Simulation summary

Li2SrPbV2O8 in Pc by r2SCAN → volume per atom 14 A^3/atom